DFT results

Al4 S1 Se3, 2D slab
functional: PBE
calculated energy band gap: 2.00 eV